DFT results

r²SCAN run on orthorhombic Pt₆Ti₅Zn (Immm, orthorhombic) finished: bulk modulus B = 207 GPa
r²SCAN run on rhombohedral AlGa₂Pd₄Y (R3̄m, rhombohedral) finished: bulk modulus B = 121 GPa
r²SCAN run on orthorhombic B₄MgOs₃ (Cmcm, orthorhombic) finished: bulk modulus B = 290 GPa
r²SCAN run on monoclinic Ir₅La₈Sr (C2/m, monoclinic) finished: bulk modulus B = 40 GPa
r²SCAN run on NASICON-type KO₁₂P₃Sn₂ finished: bulk modulus B = 60 GPa
r²SCAN run on tetragonal GaMo (P4/nmm, tetragonal) finished: bulk modulus B = 182 GPa
r2SCAN+rVV10 run on rhombohedral IrSiSr₂ (R3m, rhombohedral) finished: bulk modulus B = 36 GPa
r2SCAN+rVV10 run on La4CuTe3 (Cmmm) finished: bulk modulus B = 57 GPa